crystal & symmetry & system & method & remark & result \\
\hline
gas-phase reaction Li(Me-amd) + H2O → Li(OH) + HMe-amd & - & Me-amd: N,N'-dimethylacetamidinato & transition-state theory on ωB97M(2)//PBE0-D3(BJ) & not checked against measurements; the saddle lies below the separated products; the reactants first form a complex; the barrier from the reactants' complex may be much higher & log10 of the rate per molecule in s⁻¹ under 100 Pa of the co-reactant (200 °C) 3.6; log10 of the rate per molecule in s⁻¹ under 100 Pa of the co-reactant (300 °C) 4.2; log10 of the rate per molecule in s⁻¹ under 100 Pa of the co-reactant (400 °C) 4.7 \\
adsorbate-free Ru(0001) & - & B atom (bonded to 3 Cl, and to 3 Ru of the surface) of intact adsorbed BCl3, coverage 0.99 × 10¹⁴ cm⁻² & r2SCAN on r2SCAN+rVV10 geometries & at best metastable, as a reacted form is lower & Bader charge of B (ground state) 1.26 e; Bader charge of B (with the core hole, counting its charge) 0.09 e; adsorbate's gain of Bader electrons with the core hole (which overstates the charge transfer) 1.04 \\
silicon dangling bond with back bonds to two oxygen atoms and one silicon atom near the interface of SiO$_2$ with Si$_{0.75}$Ge$_{0.25}$(110) strained to match the silicon lattice & - & 1.4 Å into the amorphous SiO2 from interface 1, total charge 0, reaction: Si• + H2O → Si-OH + H & DFT (r2SCAN) & one path at one site in one model; the released atom ends up bonded, not free; an end point may not be fully relaxed; more than one step, with one saddle converged; the path dips below its start; not checked against measurements & forward barrier 0.40 eV \\
reaction between AlH$_3$ and Co(tmeda)Cl$_2$ giving AlH$_3$Cl and Co(tmeda)Cl on the Al/Co-terminated (110) facet of CoAl (all species adsorbed) & - & tmeda: tetramethylethylenediamine & r2SCAN+rVV10//rev-vdW-DF2 & this method puts whole depositions too far uphill; the energy of spin polarization is rev-vdW-DF2's; the slab's lower magnetic state isn't used & reaction energy (each species adsorbed separately) -0.82 eV \\
surface reaction CH$_3$C_ads → CH$_2$C_ads + H_ads on single-crystal Mo(110) & - & - & harmonic transition-state theory on RPBE//rev-vdW-DF2 & - & log10 of the forward rate constant in s⁻¹ (200 °C) 6.5; log10 of the forward rate constant in s⁻¹ (300 °C) 7.6; log10 of the forward rate constant in s⁻¹ (400 °C) 8.3; log10 of the backward rate constant in s⁻¹ (300 °C, per site at unit coverages) 7.9 \\
aqueous-phase reaction of H$_2$F$_3$⁻ with Si(OH)$_3$-SiH$_3$ (Si cluster model) that breaks the Si-Si bond & - & extra explicit waters: 3, etchant: 1 M, mechanism: associative & ωB97M-V/SMD//B3LYP-D4 & this method missed its lab check; the change with temperature is unreliable & Gibbs energy barrier at 80 °C (largest rise from the reactants or any minimum reached first) 61.7 kJ/mol; log10 of the Eyring rate per bond in s⁻¹ (80 °C, 1 mol/L of etchant) 3.7 \\
amorphous InGaZnO4 & - & Zn atom (bonded to 4 O; 3.66 Å from the defect) at an O vacancy holding one H (charge +1; as H on metal; the missing O was bonded to 3 In and 1 Ga; nearest metals In at 2.2 Å, Ga at 2.3 Å, In at 2.3 Å, In at 2.7 Å and Ga at 3.6 Å) & HSE06 on r2SCAN geometries & such values missed their lab check; a learned potential made the glass & quadrupole coupling C_Q of ⁶⁷Zn 17.8 MHz \\
amorphous HfO$_2$ with 6.7 OH/nm² & - & reaction O-H* + Hf(NEtMe)4 → O-Hf(NEtMe)3* + HNEtMe (Hf(NEtMe)4 = tetrakis(ethylmethylamido)hafnium) at a full inhibitor layer of (dimethylamino)trimethylsilane (bound by SiMe3(NMe2) + H* → SiC3H9* + C2H7N; 2.5 per nm²), less one molecule per cell,, 1.19 nm² of surface per supercell & optB88-vdW//r2SCAN+rVV10 & not checked against measurements; one patch of a glass that a learned potential made & reaction energy (from the separated reactants to the adsorbed products) -1.77 eV; reaction energy (from the separated reactants to the separated products) -2.01 eV \\
Cu & Fm$\bar{3}$m & unsupported (100) film with a thickness of 1.43 nm, made, 8-atomic-layer-thick film & PBEsol on rescaled r2SCAN geometries & this method missed its lab check on elements' work functions & work function 4.64 eV \\
amorphous In-Ga-Zn oxide (In:Ga:Zn = 2:1:2) & - & O atom (bonded to 2 In and 2 Zn; 3.47 Å from the defect) at an O vacancy holding two H (charge 0; as two H on metals; the missing O was bonded to 3 In and 1 Ga; nearest metals Ga at 1.9 Å, In at 2.3 Å, In at 2.6 Å, In at 2.6 Å and Ga at 3.3 Å) & DFT (r2SCAN) & not checked against measurements; a learned potential made the glass; with the core hole its sign may differ & initial-state O 1s binding-energy shift (relative to its element's mean in the defect-free film) 0.31 eV; initial-state O 1s binding-energy shift (relative to the same atom without the defect) 0.17 eV \\
beta-Si$_3$N$_4$ & P6$_3$/m & complex of a vacant N site and Si-site P, charge -1, spin 1/2, on the N site with 3 Si at a mean 1.74 Å, about C1 symmetry, nucleus: Si with 4 N at 1.71 to 1.74 Å, 3.03 Å from the atom with the most spin & r2SCAN on HSE06 geometries & this charge is never the stable one & net spin on the atom (in its Voronoi cell) 0.012 electrons \\
encounter complex in the gas-phase silyl-transfer reaction between MoBr$_4$ and Si$_2$H$_6$ yielding Mo(SiH$_3$)Br$_3$ and SiH$_3$Br & - & spin multiplicity 3 & ωB97X-D3(BJ) & - & Si-Br distance (bond that the reaction forms) 3.50 Å; Si-Br Mayer bond order (bond that the reaction forms) 0.03 \\
Ni_2 supported on bare W$_2$N(001) with the tetragonal β-Mo$_2$N structure & - & most stable configuration found, no reaction with the surface & r2SCAN+rVV10 & this method missed its lab check; rests on an intact structure that is metastable against reacting with the surface; the slab's magnetism may be an artefact; the surface is metastable, as it has a lower form & binding energy per atom against isolated adatoms (positive if bound) -0.18 eV; energy to detach one atom as an isolated adatom -0.35 eV; energy per atom relative to the bulk metal 0.53 eV; binding energy per atom against free atoms (positive if bound) 4.32 eV \\
polar orthorhombic (Pca21) ZrO$_2$ with Lu on 6.25% of the cation sites and compensating vacancies on 1.56% of the O sites & - & (111) film, in-plane biaxial strain -2%, a single quasi-random Zr$_{30}$Lu$_2$O$_{63}$ configuration & DFT (r2SCAN) & not checked against measurements & lattice constant a 5.239 Å; lattice constant b 5.048 Å; lattice constant c 5.099 Å \\
α-cristobalite SiO$_2$(101) surface with a single-silanol density of 4.9 nm⁻² & - & reaction O-Hf(C5H5)(NMe2)2* + NH3 → O-Hf(C5H5)(NH2)(NMe2)* + HNMe2 (co-reactant's ligand exchange; following O-H* + HfCp(NMe2)3 → O-Hf(C5H5)(NMe2)2* + HNMe2; the grafted Hf is bonded to one O of the surface), slab model with a 1.63 nm² lateral cell & r2SCAN+rVV10 & not checked against measurements; other bonds change too & reaction energy (from the separated reactants to the separated products) 0.14 eV; reaction energy (from the separated reactants to the adsorbed products, before desorption) -0.38 eV; desorption energy of the gaseous product 0.52 eV \\
gas-phase reaction Zr(NMe2)3(OEt) → Zr(NMe2)3 + OEt & - & - & PBE0-D3(BJ) & not checked against measurements & bond dissociation enthalpy at 298 K 458.8 kJ/mol; reaction entropy at 298 K and 1 bar 167 J/(mol K) \\